The reaction [C6H17N2Si]* + HfCp(OMe)3 → OMe* + [C6H17N2Si]Hf(C5H5)(OMe)2* (HfCp(OMe)3 = (cyclopentadienyl)trimethoxohafnium) at a full inhibitor layer of bis(dimethylamino)dimethylsilane (bound by SiMe2(NMe2)2 → SiC6H17N2* + ½ H2; 1.9 per nm²) on bare Ru(0001) surface (surface cell area 1.57 nm², p = 10 Pa) was studied in transition-state theory on rev-vdW-DF2//r2SCAN+rVV10 (remark: not checked against measurements; from a constrained structure, not a true saddle; the final products' energy is unknown; with estimated vibrations), where its log₁₀ of the net reaction rate per surface site (s⁻¹) at 150 °C, side reactions ignored equals -31.5, its log₁₀ of the net reaction rate per surface site (s⁻¹) at 250 °C, side reactions ignored equals -26.6 and its log₁₀ of the net reaction rate per surface site (s⁻¹) at 350 °C, side reactions ignored equals -23.3.
Within transition-state theory on optB88-vdW//r2SCAN+rVV10, the reaction O-[C5H13O2Si]* + MoCl5 → O-MoCl4* + [C5H13O2Si]Cl* at a full inhibitor layer of trimethoxy(propyl)silane (bound by Si(nPr)(OMe)3 + H* → SiC5H13O2* + CH4O; 2.0 per nm²), less one molecule per cell, on a-TiO2 slab with 4.1 surface OH per nm² (surface cell area 1.46 nm², p = 10 Pa) (remark: not checked against measurements; from a constrained structure, not a true saddle; one patch of a glass that a learned potential made; the product can fall back, so it assumes a further step that takes 1 s; the true top may be higher; with estimated vibrations) is found to have a log₁₀ of the net reaction rate per surface site (s⁻¹) at 250 °C, side reactions ignored of -2.3, a log₁₀ of the net reaction rate per surface site (s⁻¹) at 400 °C, side reactions ignored of -4.0 and a log₁₀ of the net reaction rate per surface site (s⁻¹) at 550 °C, side reactions ignored of -5.8.
Within transition-state theory on r2SCAN+rVV10, the reaction N-H* + ZrCp(NMe2)3 → N-Zr(C5H5)(NMe2)2* + HNMe2 (ZrCp(NMe2)3 = (cyclopentadienyl)tris(dimethylamido)zirconium) on amorphous Si3N4 with 4.3 NH2 and 4.3 NH per nm² (1.16 nm² cell, gas at 10 Pa) (remark: this method missed its lab check on sticking probabilities; its edge-sharing tetrahedra may be unusually reactive; one patch of a glass that a learned potential made; the slab has a lower form) is found to have a log₁₀ of the net reaction rate per surface site (s⁻¹) at 150 °C, side reactions ignored of 2.8, a log₁₀ of the net reaction rate per surface site (s⁻¹) at 250 °C, side reactions ignored of 1.5, a log₁₀ of the net reaction rate per surface site (s⁻¹) at 350 °C, side reactions ignored of 0.6 and a log₁₀ of the net reaction rate per surface site (s⁻¹) at 450 °C, side reactions ignored of -0.1.
Within transition-state theory on r2SCAN+rVV10, the reaction [C4H7O]* + Mo(PhEt)2 → [C4H7O]Mo(PhEt)* + PhEt (Mo(PhEt)2 = bis(ethylbenzene)molybdenum) at a full inhibitor layer of butanal (bound by butanal → C4H7O* + ½ H2; 4.0 per nm²) on bare W(110) surface (surface cell area 1.48 nm², p = 10 Pa) (remark: not checked against measurements; a structure isn't fully relaxed; from a constrained structure, not a true saddle; the separated products may be too high; with estimated vibrations) is found to have a log₁₀ of the net reaction rate per surface site (s⁻¹) at 150 °C, side reactions ignored of -16.4, a log₁₀ of the net reaction rate per surface site (s⁻¹) at 250 °C, side reactions ignored of -13.9 and a log₁₀ of the net reaction rate per surface site (s⁻¹) at 350 °C, side reactions ignored of -12.1.